| Formula | Space group | Case | Method | Remark | Result |
|---|---|---|---|---|---|
| RuN3O3I | P63mc | - | r²SCAN+D3(BJ) | - | volume 20.6 Å³/atom |
| orthorhombic AgHg₂InS₄ | Pmn2₁, no. 31 | - | r2SCAN | - | density 6.160 g/cm³; mean distance to the nearest neighbour 2.511 Å; lattice constant a 8.335 Å; lattice constant b 7.161 Å; lattice constant c 6.793 Å; mean distance from the Ag site to its 4 nearest neighbours 2.556 Å |
| hexagonal ScV₂B₆ | P6₃/mmc, no. 194 | - | PET-OMat-S (machine-learned potential) | - | energy of formation -0.77 eV/atom |
| tetragonal Zr₄PdNi | I422, no. 97 | - | PET-OMat-S (machine-learned potential) | - | volume 19.4 Å³/atom |
| tetragonal Pt₄AgPdPb₂ | I4/mmm, no. 139 | - | HSE06 | - | density of states within about 0.2 eV of the Fermi level 0.349 states/eV per atom |
| Ti6NiBi2 | P-62m | - | LDA | - | density of states within about 0.2 eV of the Fermi level 0.926 states/eV per atom |
| Ti2Mn2Ir2GaSi | C222 | spins up-up-down | BLYP | doubtful: it includes the strain energy of another functional's geometry | energy relative to the parallel start 7.751 meV per Mn atom |
| hexagonal Mn₃Co | P6₃/mmc, no. 194 | at 2 GPa | PBEsol+SOC | - | density of states within about 0.2 eV of the Fermi level 1.129 states/eV per atom |